Formula	System	Theory	Remark	Quadrupole coupling C_Q of ⁶⁷Zn [MHz]	Field-gradient asymmetry η
amorphous InGaZnO4 with a low mass density of 4.75 g cm⁻³	Zn atom (bonded to 4 O; 3.96 Å from the defect) at an O vacancy holding two H (charge 0; as two H on metals; the missing O was bonded to 2 In and 1 Ga; nearest metals Ga at 1.7 Å, In at 2.0 Å, In at 2.4 Å, Ga at 3.3 Å and Zn at 3.8 Å)	r2SCAN	such values missed their lab check; a learned potential made the glass	-18.0	0.34